Computed values

Compound  System  Method  Remark  Calculated Γ–Γ gap of the periodic cell in the product configuration [eV]
amorphous InGaZnO4  reaction In-O + H2S → In-SH + H-O of one molecule with one In-O bond, at one 2.09 Å bond picked for a low transition state, with the attacked In bonded to 5 O, and the leaving O to 1 Zn and 2 In at angles of 93° and 132° to the bond  PBE0-D3(BJ) on r²SCAN+rVV10 geometries  a learned potential made the glass; the molecule falls apart with next to no barrier  3.12